With PET-OMat-S (machine-learned potential), we obtain for RuCo2NiSi8 (P4/mmm) a mean atomic volume of 13.6 A^3/atom. With PET-OMAD-S (machine-learned potential), we obtain for RuAu (P-3m1) a mean atomic volume of 15.2 A^3/atom. Calculations on La2Se2HF (P-6m2) with DFT (PBEsol) yield a mean atomic volume of 19.7 A^3/atom. Calculations on Mg3Ag2In (P4/mmm) with MACE-MPA-0 (machine-learned potential) yield a mean atomic volume of 20.0 A^3/atom.